transition-state theory on r2SCAN+rVV10 predicts that the reaction C2F3O2* + H2O → CF3COOH + OH* at a full inhibitor layer of CF3COOH (bound by CF3COOH + NH2* → C2O2F3* + NH3; 3.4 per nm²) on amorphous Si₃N₄ surface with 4.3 NH₂ nm⁻² and 4.3 NH nm⁻² (1.16 nm² surface unit cell, gas-phase pressure of 10 Pa) (remark: this method missed its lab check on layers' densities and losses; a higher saddle may lie on the way; its edge-sharing tetrahedra may be unusually reactive; one patch of a glass that a learned potential made; the loss may only thin the layer; the slab has a lower form) has a log10 of the net rate per site in s⁻¹, ignoring competing reactions (150 °C) of -0.8, a log10 of the net rate per site in s⁻¹, ignoring competing reactions (250 °C) of -0.6, a log10 of the net rate per site in s⁻¹, ignoring competing reactions (350 °C) of -0.5 and a log10 of the net rate per site in s⁻¹, ignoring competing reactions (450 °C) of -0.4. transition-state theory on optB88-vdW//r2SCAN+rVV10 gives the reaction OH* + Hthd → thd* + H2O (Hthd = 2,2,6,6-tetramethyl-3,5-heptanedione (enol)) on methylated a-SiO₂ representing SiOCH, with surface densities of 2.8 nm⁻² for Si-CH₃ and 1.4 nm⁻² for OH (1.45 nm² surface unit cell, gas-phase pressure of 10 Pa) (remark: r2SCAN+rVV10 missed its lab check on sticking probabilities; a higher saddle may lie on the way; one patch of a glass that a learned potential made; the slab may have a lower form) a log10 of the net rate per site in s⁻¹, ignoring competing reactions (150 °C) of -12.1, a log10 of the net rate per site in s⁻¹, ignoring competing reactions (250 °C) of -10.0, a log10 of the net rate per site in s⁻¹, ignoring competing reactions (350 °C) of -8.9 and a log10 of the net rate per site in s⁻¹, ignoring competing reactions (450 °C) of -8.1. transition-state theory on r2SCAN+rVV10 predicts that the reaction MoCl5 → MoCl4* + Cl* on bare amorphous Al2O3 (1.11 nm² cell, gas at 10 Pa) (remark: this method missed its lab check on sticking probabilities; an upper limit; no saddle was found; one patch of a glass that a learned potential made; the adsorbed molecule has a nearly broken bond) has a log10 of the net rate per site in s⁻¹, ignoring competing reactions (150 °C) of 4.2, a log10 of the net rate per site in s⁻¹, ignoring competing reactions (250 °C) of 4.1, a log10 of the net rate per site in s⁻¹, ignoring competing reactions (350 °C) of 4.1 and a log10 of the net rate per site in s⁻¹, ignoring competing reactions (450 °C) of 4.1. transition-state theory on optB88-vdW//r2SCAN+rVV10 predicts that the reaction Ru(tmm)(CO)3 → C7H5O3Ru* + H* (by C-H scission; Ru(tmm)(CO)3 = tricarbonyl(trimethylenemethane)ruthenium) at a full inhibitor layer of ethanol (bound by EtOH → C2H5O* + ½ H2; 5.7 per nm²), less one molecule per cell, on clean (0001) surface of ruthenium (1.57 nm² surface unit cell, gas-phase pressure of 10 Pa) (remark: not checked against measurements; no path to this product was searched; the inhibitors move aside, over an unknown barrier; with estimated vibrations) has a log10 of the net rate per site in s⁻¹, ignoring competing reactions (150 °C) of -5.3, a log10 of the net rate per site in s⁻¹, ignoring competing reactions (250 °C) of -4.5 and a log10 of the net rate per site in s⁻¹, ignoring competing reactions (350 °C) of -4.0. transition-state theory on optB88-vdW//r2SCAN+rVV10 predicts that the reaction HfCp(NMe2)3 → C11H22HfN3* + H* (by C-H scission; HfCp(NMe2)3 = (cyclopentadienyl)tris(dimethylamido)hafnium) at a full inhibitor layer of acetylacetone (enol) (bound by Hacac → C5H7O2* + ½ H2; 2.7 per nm²), less one molecule per cell, on clean (110) surface of tungsten (1.48 nm² surface unit cell, gas-phase pressure of 10 Pa) (remark: not checked against measurements; assumes that the H is carried off; with estimated vibrations) has a log10 of the net rate per site in s⁻¹, ignoring competing reactions (150 °C) of -1.0, a log10 of the net rate per site in s⁻¹, ignoring competing reactions (250 °C) of 0.5 and a log10 of the net rate per site in s⁻¹, ignoring competing reactions (350 °C) of -0.7. transition-state theory on rev-vdW-DF2//r2SCAN+rVV10 predicts that the reaction [C2H5O]* + MoCl5 → Cl* + [C2H5O]MoCl4 at a full inhibitor layer of ethanol (bound by EtOH + OH* → C2H5O* + H2O; 5.9 per nm²) on non-crystalline HfO₂ with 6.7 surface OH groups per square nanometer (1.19 nm² surface unit cell, gas-phase pressure of 10 Pa) (remark: not checked against measurements; an unconfirmed saddle; one patch of a glass that a learned potential made; with estimated vibrations) has a log10 of the net rate per site in s⁻¹, ignoring competing reactions (250 °C) of -8.4, a log10 of the net rate per site in s⁻¹, ignoring competing reactions (400 °C) of -7.0 and a log10 of the net rate per site in s⁻¹, ignoring competing reactions (550 °C) of -6.0. transition-state theory on r2SCAN+rVV10 gives the reaction Ru(EtCp)2 → C14H17Ru* + H* (by C-H scission, on the surface's metal atoms; Ru(EtCp)2 = bis(ethylcyclopentadienyl)ruthenium) at a full inhibitor layer of aniline (bound by aniline → C6H6N* + ½ H2; 4.5 per nm²) on bare TiN(100) (1.78 nm² cell, gas at 10 Pa) (remark: not checked against measurements; from a constrained structure, not a true saddle; the final products' energy is unknown; with estimated vibrations) a log10 of the net rate per site in s⁻¹, ignoring competing reactions (150 °C) of -28.5, a log10 of the net rate per site in s⁻¹, ignoring competing reactions (250 °C) of -23.3 and a log10 of the net rate per site in s⁻¹, ignoring competing reactions (350 °C) of -19.6.